## WAl₅ (space group P6₃22), substitutional Cu impurity at the W site, 1 in 6
r2SCAN results
a-axis length: 4.854 Å
c-axis length: 8.899 Å
mean distance between the dopant and its 12 nearest neighbours: 2.785 Å
change in cell volume per atom: 0.151 %